First-principles data

With PBEsol, we obtain for ZrO2 in the polar orthorhombic Pca2_1 phase ((001) film at 0% in-plane biaxial strain, single-domain switching, cross-plane oxygen motion through Pbcm) (remark: the same calculation in r2SCAN+rVV10 missed its lab check; real films switch at far lower fields) an intrinsic coercive field from the path's steepest slope (forward) of 14.6 MV/cm and an intrinsic coercive field from the path's steepest slope (backward) of 14.7 MV/cm. Calculations on the dissociation of adsorbed N(CH3)2 into adsorbed CH3NCH2 and adsorbed H on the Si-terminated (021) surface of C49-TiSi2 (indexed with a < c < b) with r2SCAN+rVV10//rev-vdW-DF2 (remark: the same calculation in rev-vdW-DF2 missed its lab check) yield an activation barrier from the adsorbed reactant of 1.45 eV. Calculations on dimethylbis(methylcyclopentadienyl)hafnium adsorbed on amorphous TiO2 film surface with an areal OH density of 4.1/nm² (10 Pa gas pressure, 1.46 nm² cell) with transition-state theory on rev-vdW-DF2//r2SCAN+rVV10 (remark: not checked against measurements; one patch of a glass that a learned potential made) yield a log10 of the equilibrium fractional coverage by the intact molecule, ignoring reactions (250 °C) of -5.2. Calculations on the point defect Ba_Hf in monoclinic HfO2 (lowest formation energy configuration for each q) with HSE06 (remark: not checked against measurements) yield a relaxation volume (charge -2, Fermi level at the valence band top) of 20.0 Å³, a relaxation volume (charge -2, Fermi level at the conduction band bottom) of 19.9 Å³, a slope of the formation energy with tensile biaxial strain in the (001) plane (charge -2, Fermi level at the valence band top) of -446 meV/% and a slope of the formation energy with tensile strain under uniaxial stress along [100] (charge -2, Fermi level at the valence band top) of -194 meV/%. With r2SCAN+rVV10, we obtain for V,N-codoped polar orthorhombic ZrO2 (Pca2₁) with V on 12.5% of cation sites and N on 6.25% of anion sites (zero external stress, random alloy modelled by one Zr28V4O60N4 SQS) (remark: the polar phase is strongly distorted; a more distorted form of the stress-free polar phase is lower) a density of 5.772 g/cm³ and an effective polar phonon frequency of 288 cm-1. Calculations on the (C_N + P_Si) complex in β-Si3N4 (charge +1, spin 1/2, on the N site with 3 Si at a mean 1.73 Å, about Cs symmetry, nucleus: N with 3 Si at 1.73 to 1.75 Å, 2.82 Å from the atom with the most spin, mean of 2 alike) with r2SCAN on HSE06 geometries (remark: in a test radical the isotropic part was over 25% off the all-electron value) yield an isotropic ¹⁴N hyperfine coupling a of 9.09 MHz and an axial ¹⁴N hyperfine coupling b (A∥ = a + 2b) of 4.32 MHz. With HSE06, we obtain for the point defect Ti_Al in YAG (Y3Al5O12) in #230 (substitutional site 16a, coordination number 6 with O ligands, mean bond length at the site 1.92 Å) (remark: this method missed its lab check on levels) a zero phonon line (hole capture at charge 0) of 4.17 eV, a relaxation energy (hole capture at charge 0) of 1.14 eV, a mean phonon energy (hole capture at charge 0) of 81 meV, a lower bound on the Huang Rhys factor (hole capture at charge 0) of 14.2, a classical barrier to nonradiative capture (hole capture at charge 0) of 2.01 eV and an emission peak if radiative (hole capture at charge 0) of 3.03 eV. With PBEsol ΔSCF on r2SCAN+rVV10 geometries, we obtain for an O atom (in C2H4O2; bonded to C, and to Si of the surface; accepting an H bond from O) of reacted acetic acid (turned into C3H7O2 (with CH3 from the slab, on Si)) on TMS-functionalized α-cristobalite SiO2(101) with 2.4 O-TMS and 2.4 OH per nm² (adsorbate coverage of 0.61 per nm²) (remark: its lab check passed, but had no case like this; one of several forms of this termination; other products may be lower) a core-level O 1s binding energy (from the vacuum level of the adsorbate-free surface, calibrated to one measured line) of 536.94 eV and a core-level O 1s binding-energy shift (relative to the substrate's own line) of -0.29 eV. With r2SCAN+rVV10//rev-vdW-DF2, we obtain for SiF2N(CH3)2* → N(CH3)2* + SiF2* on Ni/Si-terminated NiSi(111) (remark: not checked against measurements) a reaction energy (each species adsorbed separately) of 0.29 eV. Calculations on the gas-phase dissociation PhNHMe → C6H6N (SMILES [NH]c1ccccc1) + CH3 (parent molecule: N-methylaniline) with r2SCAN-D4//ωB97X-D3(BJ) (remark: not checked against measurements) yield a bond dissociation energy at 0 K of 2.76 eV. With DD-r2SCAN, we obtain for the point defect C_O in beta-Ga2O3 in #12 (O site type: 3 × Ga at mean 1.87 Å, spin polarization 0 μB at q = 0 and 1 μB at q = -1) (remark: such values missed their lab check) a relaxation energy (charge 0, from the geometry of charge -1) of 1.62 eV. With LAK on r2SCAN geometries, we obtain for germanium (space group Fd-3m) substitutionally doped with thallium to 6.8×10²⁰ atoms/cm³ (1.56 atomic percent) (non-SOC calculation, ordered array of neutral impurities, host at its undoped r2SCAN lattice constants, conduction band edge defined at L) (remark: the same calculation in HSE06 missed its lab check) a rise of the absorption edge (undoped host with as many holes in rigid bands) of 0.589 eV, an optical effective mass (undoped host with as many holes in rigid bands) of 0.296 m_e and a unscreened plasma energy (undoped host with as many holes in rigid bands) of 1.78 eV. Calculations on the gas-phase reaction MgEt2 + NH3 → MgEt(NH2) + C2H6 with PBE0-D3(BJ) (remark: not checked against measurements; the barrier from the reactants' complex may be much higher) yield an activation enthalpy at 298 K (one step, from separated reactants) of -6.5 kJ/mol and an activation entropy at 298 K and 1 bar (one step, from separated reactants) of -144 J/(mol K). Calculations on the point defect N_O in MgO in #225 (300 K, defect conc. 1E20/cm3, q = +1, 2 unpaired e⁻, relaxation-time approx., excl. free-carrier scattering) with HSE06 (partly with r2SCAN force constants) + T-matrix and Boltzmann transport (remark: the same calculation in r2SCAN missed its lab check on dopants that give free carriers; the defect's scattering is probably a little low; leaves out scattering by the defect's spin or reorientation) yield a phonon frequency (below which 50% of the heat is carried) of 6.1 THz and a phonon mean free path (below which 50% of the heat is carried) of 29 nm. Calculations on the surface reaction CH2N_ads → HCN_ads + H_ads on RhAl(110), Al/Rh termination with harmonic transition-state theory on r2SCAN+rVV10//rev-vdW-DF2 (remark: the same calculation in rev-vdW-DF2 missed its lab check on barriers) yield a log10 of the forward rate constant in s⁻¹ (200 °C) of 2.9, a log10 of the forward rate constant in s⁻¹ (300 °C) of 4.7, a log10 of the forward rate constant in s⁻¹ (400 °C) of 6.0 and a log10 of the backward rate constant in s⁻¹ (300 °C, per site at unit coverages) of 3.9. With HSE06, we obtain for the (B_Si + Cr_i) complex in diamond cubic Si (charge +1, spin 2, about Cs symmetry, nucleus: Cr with 1 B at 2.23 Å and 9 Si at 2.47 to 2.82 Å, part of the defect and with the most spin) (remark: transition-metal guests' couplings missed their lab check; the orbital term is left out, and may be large) a principal ⁵³Cr hyperfine value (smallest in size) of 13.6 MHz, a principal ⁵³Cr hyperfine value (middle in size) of 13.9 MHz, a principal ⁵³Cr hyperfine value (largest in size) of 25.6 MHz and a core-polarization part of the isotropic ⁵³Cr hyperfine coupling of 46.5 MHz.